First-principles data

r2SCAN gives monoclinic Au13Ga5 [Pm] a number of electrons in occupied 5d states per Au atom of 9.7, an Au 5d-band center vs. E_F (occupied states) of -4.86 eV, a number of electrons in occupied 4s states per Ga atom of 1.3, a Ga 4s-band center vs. E_F (occupied states) of -6.93 eV, a number of electrons in occupied 4p states per Ga atom of 2.4 and a Ga 4p-band center vs. E_F (occupied states) of -4.60 eV.